Simulation summary

a-InGaZnO4, In atom (with a share of the trapped electrons; neighbours O at 2.19, 2.25 and 2.28 Å; nearest metal In at 2.80 Å; 1.86 Å from the defect) at an O vacancy (charge 0; the missing O was bonded to 2 In and 1 Ga; nearest metals In at 1.9 Å, In at 1.9 Å, Ga at 3.0 Å, In at 3.1 Å and Ga at 3.5 Å) by HSE06 ΔSCF on r2SCAN geometries (remark: not checked against measurements; a learned potential made the glass) → In 3d core-level shift (CLS) from the mean In binding energy in the pristine film -0.23 eV
YAg (Pm-3m), r2SCAN structure by LAK + Boltzmann transport with a constant mean free path (remark: not checked against measurements) → [ρ(B) − ρ(0)]/ρ(0) (orbital, B ⊥ J, mean of three axes, Bλ = 100 T nm) 0.64 %, [ρ(B) − ρ(0)]/ρ(0) (orbital, B ⊥ J, mean of three axes, Bλ = 1000 T nm) 19 %, orbital contribution to the longitudinal magnetoresistance at Bλ = 100 T nm, averaged over x, y and z 0.22 %, orbital contribution to the longitudinal magnetoresistance at Bλ = 1000 T nm, averaged over x, y and z 4.1 %
amorphous HfF4, reaction Hf* + NH3(g) → Hf(NH3)* at a top Hf atom (originally bonded to 6 F), 1.39 nm² cell by RPBE//r2SCAN+rVV10 (remark: not checked against measurements; one site of one small amorphous model) → ΔE of ligand uptake -0.96 eV
zinc- and germanium-codoped wurtzite AlN, with 25% and 25% of cation sites occupied, respectively, zero pressure, one Al24Zn12Ge12N48 SQS, single-domain state by r2SCAN+rVV10 (remark: not checked against measurements) → piezoelectric stress coefficient e33 0.96 C/m2, piezoelectric stress coefficient e31 -0.46 C/m2, piezoelectric stress coefficient e15 -0.32 C/m2, substrate-clamped piezoelectric coefficient (e31,f) -0.71 C/m2
H on O's site in a stack of orthorhombic Hf0.5Zr0.5O2 between W(001) electrodes with 6.0 more O per nm², 1.2 angstrom from the electrode's outer atomic plane at interface no. 1, bonding partners 1 W and 2 Zr, 7.5×10¹³ per square centimetre by PBEsol (remark: one site in one model; the defect moves or rebonds away from this site; includes another atom's leaving its site) → Bader electron transfer from the defect to the electrode 0.45, Bader partial charge of H -0.46 e
an adlayer of atomic Zn on Co(0001), 0.85 nm² cell by rev-vdW-DF2 (remark: not checked against measurements; lies above a mixture of thinner and denser layers in rev-vdW-DF2) → average adsorption energy per adsorbate at a coverage of 4.7 nm⁻² (negative if bound) -1.44 eV, average adsorption energy per adsorbate at a coverage of 7.1 nm⁻² (negative if bound) -1.50 eV, average adsorption energy per adsorbate at a coverage of 9.4 nm⁻² (negative if bound) -1.50 eV
gas-phase reaction H2O2 → H2 + O2 by CCSD(T)//PBE0-D3(BJ) (remark: not checked against measurements; the program warned about an electronic state) → ΔH_298K of reaction 137.7 kJ/mol
first intermediate in the aqueous cleavage of the Ti-N bond of Ti(OH)3-NHTi(OH)3 (a cluster model of the oxidised surface of a nitride of Ti) by NH2OH (by its O), 3 further explicit waters, etchant at 1 mol/L, a path on which the metal first binds the new group; at this point: with the bond whole and a new group other than water on the metal by B3LYP-D4/C-PCM → Ti–N(leaving group) distance 2.127 Å
gaseous TaCl4(NMe2), name: tetrachloro(dimethylamido)tantalum by ωB97M-V without VV10//ωB97X-D3(BJ) → dipole moment 4.49 D
loss of F⁻ from CHFClBr on gas-phase electron attachment to leave neutral CHClBr by PBE0-D3(BJ)//ωB97X-D3(BJ) (remark: not checked against measurements) → thermochemical threshold at 0 K 1.25 eV
wurtzite InN (P63mc), As on In's site, charge +2, no free-carrier scattering, 1e20 defects/cm³, averaged over directions by PBEsol (partly with r2SCAN force constants) + T-matrix and Boltzmann transport (remark: the same calculation in r2SCAN missed its lab check on dopants that give free carriers; the defect's scattering is probably a little low; the host's gap nearly or wholly closes in this functional) → drop in κ_lat at T = 300 K 45 %, excess thermal resistivity at 300 K 7.4 m K/kW
hydrogenated amorphous silicon carbonitride (SiCN:H) with 39% H (modelled as Si36N22C28H54), reaction Si-CH3 + H2S → Si-SH + CH4 of one molecule with one Si-CH3 bond, at one 1.87 Å bond picked as typical, with the attacked Si bonded to 1 H and 3 C, and the leaving C to 3 H and 1 Si at angles of 105°, 113° and 114° to the bond by r2SCAN+rVV10 (remark: the glass is a bond-switching model) → calculated HOMO–LUMO gap at Γ of the initial molecule-free cell 3.89 eV, calculated reactant-state energy gap of the cell at the Gamma point (molecule alongside) 3.89 eV, calculated HOMO–LUMO gap of the product cell at Γ 3.91 eV
O2(ads) on a-SiO2, Si-CH3 site density 4.1 /nm², molecular adsorbate, areal density 0.69 nm⁻² by ωB97M-V//r2SCAN+rVV10 (remark: not checked against measurements; one small patch, and a learned potential made the glass; at best metastable, as a reacted form is lower in r2SCAN+rVV10) → adsorption energy, negative when adsorption is favourable -0.13 eV
gas-phase reaction InH3(CO) → InH3 + CO by a collision-limit estimate on CCSD(T)//PBE0-D3(BJ) (remark: not checked against measurements; at the collision or kT/h limit) → log10 of the upper limit to the high-pressure-limit rate constant (s⁻¹) at 200 °C 13.0, log10 of the upper limit to the high-pressure-limit rate constant (s⁻¹) at 300 °C 13.1
step in which adsorbed CCHCH2CCCH2CH2CO and adsorbed O react to give adsorbed CCHCHCCCH2CH2CO and adsorbed OH on Ir(211) by optB88-vdW//rev-vdW-DF2 (remark: the same calculation in rev-vdW-DF2 missed its lab check) → E_a relative to separately adsorbed reactants 1.38 eV
amorphous HfO2 with 6.7 OH per 100 Å² of surface, inhibitor layer of (diethylamino)trimethylsilane (bound by SiMe3(NEt2) + H* → SiC3H9* + C4H11N), 1.19 nm² supercell by ωB97M-V//r2SCAN+rVV10 (remark: r2SCAN+rVV10 missed its lab check on layers' densities and losses; one patch of a glass that a learned potential made) → θ_sat, until sites run out or further molecules gain over 0.5 eV less than the first 3.3 molecules per nm²
H/Si(100)-(2×1) at one H per dimer atom, reaction Si-H* + MoCl5 → Si-MoCl4* + HCl, 1.18 nm² supercell by r2SCAN+rVV10 (remark: not checked against measurements) → reaction energy before product desorption, relative to the separated reactants -0.46 eV, overall energy change of reaction from isolated reactants to isolated products -0.27 eV, reaction energy for desorption of the gaseous product 0.20 eV
bare alpha-Al2O3(0001), ligand transfer O* + Hhfac → O-H* + hfac*, which hands hfac to a top Al atom (originally bonded to 3 O), 1.37 nm² surface cell by HSE06-D3(BJ)//r2SCAN+rVV10 (remark: not checked against measurements; a barrierless path may exist; a higher saddle may lie on the way; a lower path may exist; the saddle covers only a later part of the step; the saddle covers only part of the step; the saddle may be that of another motion) → energy barrier for the back reaction -0.02 eV
reaction [Au(NH3)3(H2O)]³⁺ ⇌ [Au(NH3)3(OH)]²⁺ + H⁺ in aqueous solution by DLPNO-CCSD(T)/CBS//B3LYP-D4 plus ωB97M-V/SMD solvation with no outer waters and a literature proton hydration energy (remark: the same calculation in ωB97M-V/SMD missed its lab check; the method's mean absolute error on like measurements is 4.4 log units) → pKa (25 °C) -11.0
gas-phase negative ion formation via e⁻ + CF2Br → CF2⁻ + Br by ωB97M-V//ωB97X-D3(BJ) (remark: not checked against measurements) → thermochemical threshold at 0 K 1.11 eV
amorphous In-Ga-Zn oxide (In:Ga:Zn = 1:3:2), O atom (bonded to 2 In and 2 Zn; 2.98 Å from the defect) at interstitial H (charge -1; as H on metal; nearest metals Zn at 1.7 Å, Zn at 2.1 Å, Ga at 2.5 Å, In at 3.2 Å and Zn at 3.4 Å) by r2SCAN (remark: such values missed their lab check; a learned potential made the glass; usually not the lowest form at this charge) → oxygen-17 quadrupolar coupling C_Q -2.45 MHz, asymmetry η_Q of the quadrupole coupling tensor 0.88
reaction of adsorbed Al(N(CH3)2)2 with adsorbed IrCl(CO)3 to give adsorbed Al(N(CH3)2)2Cl and Ir(CO)3 on the Al/Ir-terminated (110) surface of IrAl by RPBE//rev-vdW-DF2 (remark: this method puts whole depositions too far uphill) → reaction energy with each species adsorbed separately -1.03 eV
Re3N (rhenium nitride) (P-6m2), monocrystalline with (10-10) top facet, current flow in the plane of that facet and normal to [-12-10], zero surface specularity by r2SCAN + a Boltzmann size-effect model (remark: not checked against measurements; its bulk resistivity comes from a calculation that missed its lab check) → resistivity at 295 K for a film thickness of 5 nm 13.7 μΩ·cm, resistivity at 295 K for a film thickness of 10 nm 12.2 μΩ·cm, resistivity at 295 K for a film thickness of 20 nm 11.4 μΩ·cm
gas-phase dissociative ionization e⁻ + SiF3(NHMe) → SiF2(NHMe)⁺ + F + 2 e⁻ by PBE0-D3(BJ)//ωB97X-D3(BJ) (remark: not checked against measurements) → thermochemical threshold at 0 K 14.12 eV